We ran r2SCAN+rVV10 on r2SCAN geometries on the recoil ejection of GeH2 from the surface of H-passivated Si0.5Ge0.5(100)-2×1 (one H on every dimer atom) after an uptake of 2.4 HCl/nm² (whole GeH2 group kicked along the outward surface normal, 2 Ge–Si bonds to the surface, group's Ge atom 3.18 Å below the topmost atom, 1.22 nm² cell, 0 K) (remark: not checked against measurements) and found that its frozen-fragment dissociation energy for loss of neutral GeH2 is 4.82 eV.
When the recoil ejection of SiF3 from the surface of H-passivated Si(110) (initially one H per top-layer Si) with HF added at a coverage of 2.4 nm⁻² (T = 0 K, supercell area 1.25 nm², outward normal recoil of the whole SiF3 species, with its Si atom 0.95 Å deeper than the topmost atom and 1 Si–Si bond to the surface) is calculated with DFT-r2SCAN (remark: this method missed its lab check on differences between elements' cohesive energies), the frozen-fragment dissociation energy for loss of neutral SiF3 is 3.10 eV.
When the recoil ejection of GeO from the surface of initially clean Ge(100)-p(2×2) (asymmetric dimers) with 6.3 O/nm² added (kick along the outward normal to the group GeO as a whole with ligands that it shared with its neighbours, which has 1 Ge-O and 1 O-Ge bonds to the surface and whose Ge is outermost, 1.28 nm² cell at 0 K) is calculated with DFT-r2SCAN (remark: this method missed its lab check on differences between elements' cohesive energies), the frozen-fragment dissociation energy for loss of neutral GeO is 5.75 eV.
We ran RPBE on r2SCAN geometries on the recoil ejection of Br from the surface of hydroxylated monoclinic HfO2(-111), with 2.3 terminal OH and 2.3 bridging OH per nm², then modified (OH replaced by Br: 0.8 per nm²) (kick along the outward normal to the Br atom, which has 3 Br-Hf bonds to the surface and is outermost, 1.31 nm² cell at 0 K) (remark: not checked against measurements) and found that its neutral Br removal energy at frozen geometry is 4.50 eV.
When the recoil ejection of O from the surface of fluorinated rutile GeO2(110), with 5.6 terminal F and 5.6 bridging F per nm² (O sitting 1.85 Å below the top atom, 3-fold coordinated to substrate Ge, kicked straight out along the normal, lateral cell area 1.07 nm², 0 K) is calculated with DFT-r2SCAN (remark: not checked against measurements), the neutral O removal energy at frozen geometry is 7.83 eV.
When the recoil ejection of O from the surface of Ru(0001), with a quarter layer of O in hcp hollows (2×2) (O on top of the slab, bound to the surface by 3 O-Ru bonds, kicked 25° off the outward normal along a random unobstructed azimuth, 1.01 nm² lateral cell, 0 K) is calculated with PBEsol on r2SCAN geometries (remark: the same calculation in r2SCAN missed its lab check on differences between elements' cohesive energies), the neutral O removal energy at frozen geometry is 6.68 eV.
We ran r2SCAN+rVV10 on r2SCAN geometries on the recoil ejection of AlCl(OH2) from the surface of rearranged form of amorphous Al2O3 with OH, then modified (added HCl: 3.6 per nm²) (kick along the outward normal to the group AlCl(OH2) as a whole, which has 3 Al-O bonds to the surface and whose Al lies 1.47 Å below the highest atom, 1.11 nm² cell at 0 K) (remark: not checked against measurements; a learned potential made the glass) and found that its frozen-fragment dissociation energy for loss of neutral AlCl(OH2) is 12.46 eV.
When the recoil ejection of F from the surface of clean Al(110) + 13.3 F/nm² (primary knock-on atom F in the topmost position, 1 F–Al bond to the slab, directed along the normal toward vacuum, 0.90 nm² cell, 0 K) is calculated with DFT-r2SCAN (remark: this method missed its lab check on differences between elements' cohesive energies), the neutral F removal energy at frozen geometry is 7.03 eV.